We ran HSEsol on the (100) surface of ordered In0.6Ga0.4P in Imm2 (8.0 Å film) and found that its calculated band gap is 1.8 eV.
We ran PBEsol on Si substituting for Ga (next to 1 In, 1 S and 2 Se) in a sheet of InGa3Se3S (1 in 12) and found that its calculated widest gap near the Fermi level is 1.681 eV and its calculated gap between filled and empty levels is 0.000 eV.
We ran MACE-MPA-0 (machine-learned potential) on a molybdenum atom occupying a chromium lattice site in Ta3W4Cr in P4/mmm (1 in 4) and found that its substitution energy is -0.4 eV.
We ran MACE-MPA-0 (machine-learned potential) on Co6Cu2AgAl6 in Fmmm (remark: doubtful: it relaxed to a cell whose proportions differ from the given one's by over 8%) and found that its shear modulus (Hill average) is 55.09 GPa, its Young's modulus (Hill average) is 147.3 GPa, its highest zone-centre vibration of the computed cell is 316.3 cm⁻¹, its Poisson's ratio (Hill average) is 0.337, its longitudinal speed of sound in a polycrystal is 5.805 km/s and its transverse speed of sound in a polycrystal is 2.876 km/s.